With optB86b-vdW, we obtain for PdSBr (C2/m) a formation energy of -0.3 eV/atom.

Calculations on Hf2OSe3 (P21/m) with r2SCAN+rVV10 yield a formation energy of -2.0 eV/atom.